DFT results

At the Stillinger-Weber (force field) level, monoclinic Cd₂Hg₂SeTeS₂ (space group Cm) shows an energy of mixing from Cd2Hg2SeTe3 and Cd2Hg2SeS3 in the P3m1 structure of 9.345 meV/atom.
According to r2SCAN meta-GGA, monoclinic Cd₂Hg₂SeTe₂S (space group Cm) has an energy of mixing from Cd2Hg2SeTe3 and Cd2Hg2SeS3 in the P3m1 structure of 6.658 meV/atom.